DFT results

compound	system	functional	remark	core-level C 1s binding-energy shift (relative to C bonded to 2 H, N and C in gaseous Hf(NEt2)4) [eV]	initial-state part of the C 1s shift (relative to C bonded to 2 H, N and C in gaseous Hf(NEt2)4) [eV]	final-state (screening) part of the C 1s shift (relative to C bonded to 2 H, N and C in gaseous Hf(NEt2)4) [eV]
amorphous SiO2 with 4.1 OH per nm²	C atom (in C16H41HfN4; bonded to 2 H, N and C; C-N 1.49 Å, C-C 1.51 Å; one of 3 alike) of reacted Hf(NEt2)4 (turned into C16H41HfN4 (with H from the slab, on O)), coverage 0.34 per nm²	r2SCAN ΔSCF on r2SCAN+rVV10 geometries	not checked against measurements; one small patch, and a learned potential made the glass; the surface is metastable, as it has a lower form; other products may be lower	0.86	1.11	-0.25